Calculated properties

compound, symmetry, theory, remark, NaCaInF6–LiCaInF6 mixing energy (P3 endmembers as reference) [meV atom⁻¹]
NaLiCa2In2F12, "P3, No. 143", SCAN0, doubtful: it includes the strain energy of another functional's geometry, 2.515